Simulation summary

r²SCAN predicts that monoclinic Pb2OSe (C2/c) has a magnetization M of 0.0 Bohr magnetons per atom. HSE06, on the structure from r²SCAN predicts that monoclinic Sr2LuRuO6 (P2_1/c) has an electronic part of the relative permittivity (ε_el) of 4.92. HSE06 gives tetragonal Na2InAlTe4 (I-4) a computed lowest direct bandgap of 2.57 eV, a D_calc of 3.98 g cm⁻³ and a formation energy with respect to competing phases of 0 meV atom⁻¹. r²SCAN+U predicts that Na3Co2AlO6 (P-3m1) has a static k value of 8. r²SCAN gives orthorhombic CaTi5O11 (Pnma) a modulus of rigidity of 74 GPa and an elastic modulus of 194 GPa. r²SCAN+rVV10 predicts that the (310) surface of LiAsF6·H2O (Imma) has a surface formation energy of 0.3 J m⁻². Boltzmann equation in the hybrid HSE06 predicts that rhombohedral CdGa4Sb4Se (R3m) has a ratio of coherences' conductivity κ_C to total lattice thermal conductivity at 300 K (Boltzmann equation, HSE06) of 1.00 %, an anisotropy factor κ_lat(max)/κ_lat(min) at T = 300 K from the BTE with the HSE06 hybrid functional of 1.61, a lattice thermal conductivity along the least conductive direction at 300 K (BTE, HSE06) of 8.12 W/mK, a mean relative phonon linewidth at 300 K (BTE, HSE06) of 0.80 % and a Tr(κ_ph)/3 at 300 K at the HSE06 level of 11.43 W/mK. In the lab, BaZrO3 (Pm-3m) shows an electronic permittivity of 4. r²SCAN predicts that cubic BaZrO3 has an optical dielectric constant calculated with r2SCAN of 4.48. HSE06 gives monoclinic RbCuHfSe3 (P2_1/m) a heat of formation of -1.3 eV/atom. r²SCAN predicts that Lu2WO6 (P42/mnm) has a D_calc of 8.98 g cm⁻³, a formation energy with respect to competing phases of 70 meV atom⁻¹ and a crystal binding energy relative to isolated atoms of 6.95 eV/atom. phonons alone in r²SCAN, at 300 K predicts that monoclinic Sc5SbTe5 (C2/m) has a r2SCAN electron mean free path at 300 K of 7.7 nm. HSE06, on the structure from r²SCAN+U, of the electrons alone, at long wavelengths gives tetragonal Mg2MnF6 (P4_2/mnm) a birefringence of 0.020 and an optical index n of 1.427.